Hf3W2ReGe3 (Amm2) | r²SCAN | r2SCAN resistivity of a square wire of width 8 nm at 300 K: 97.6 μΩ-cm
CaYSe2 (P4/mmm) | r²SCAN | r2SCAN resistivity of a square wire of width 8 nm at 300 K: 37.3 μΩ-cm | phonon-limited resistivity–density product at 300 K: 120.6 μΩ cm g/cm³
Li2Pd3Ag (P-3m1) | r²SCAN | r2SCAN resistivity of a square wire of width 8 nm at 300 K: 7.9 μΩ-cm
Ti3VC4 (Pm-3m) | r²SCAN | r2SCAN resistivity of a square wire of width 8 nm at 300 K: 39.2 μΩ-cm
TiNb2Au2 (I4mm) | r²SCAN | r2SCAN resistivity of a square wire of width 8 nm at 300 K: 42.4 μΩ-cm
Ru2GaAl2 (I4/mmm) | r²SCAN | r2SCAN resistivity of a square wire of width 8 nm at 300 K: 16.0 μΩ-cm
LaCuAl3 (I4mm) | r²SCAN | r2SCAN resistivity of a square wire of width 8 nm at 300 K: 41.1 μΩ-cm | electron thermal conductivity ke at T = 300 K: 51 W/(m K)
Ti2ReB2 (P4/mbm) | r²SCAN | r2SCAN resistivity of a square wire of width 8 nm at 300 K: 18.7 μΩ-cm
SrIr2GeSi (I4mm) | r²SCAN | r2SCAN resistivity of a square wire of width 8 nm at 300 K: 26.7 μΩ-cm
Y2AsTe (R-3m) | r²SCAN | r2SCAN resistivity of a square wire of width 8 nm at 300 K: 42.5 μΩ-cm
BaInSn (P-6m2) | r²SCAN | r2SCAN resistivity of a square wire of width 8 nm at 300 K: 86.1 μΩ-cm
C15 SrPd2 | r²SCAN | r2SCAN resistivity of a square wire of width 8 nm at 300 K: 56.5 μΩ-cm
Sc3AuBe3Si2 (P-62m) | r²SCAN | r2SCAN resistivity of a square wire of width 8 nm at 300 K: 23.0 μΩ-cm
LaIrSb2 (P4/nmm) | r²SCAN | r2SCAN resistivity of a square wire of width 8 nm at 300 K: 48.9 μΩ-cm
Sc2Ni2Sn (Immm) | r²SCAN | r2SCAN resistivity of a square wire of width 8 nm at 300 K: 32.8 μΩ-cm
Rb2Cd2SnSb (P4mm) | r²SCAN | r2SCAN resistivity of a square wire of width 8 nm at 300 K: 33.9 μΩ-cm
RuPtP (F-43m) | r²SCAN | r2SCAN resistivity of a square wire of width 8 nm at 300 K: 14.3 μΩ-cm
SrPd3H2 (R-3m) | r²SCAN | r2SCAN resistivity of a square wire of width 8 nm at 300 K: 27.9 μΩ-cm
MgPd2Ga (Fm-3m) | r²SCAN | r2SCAN resistivity of a square wire of width 8 nm at 300 K: 21.0 μΩ-cm
Ba2As (R-3m) | r²SCAN | r2SCAN resistivity of a square wire of width 8 nm at 300 K: 54.1 μΩ-cm
CsRh2As2 (I4/mmm) | r²SCAN | r2SCAN resistivity of a square wire of width 8 nm at 300 K: 32.3 μΩ-cm
ScHfAsTe2 (R3m) | r²SCAN | r2SCAN resistivity of a square wire of width 8 nm at 300 K: 93.7 μΩ-cm
YTaC2 (R-3m) | r²SCAN | r2SCAN resistivity of a square wire of width 8 nm at 300 K: 66.0 μΩ-cm
C54 TiSi2 (Fddd) | r²SCAN | r2SCAN resistivity of a square wire of width 8 nm at 300 K: 22.4 μΩ-cm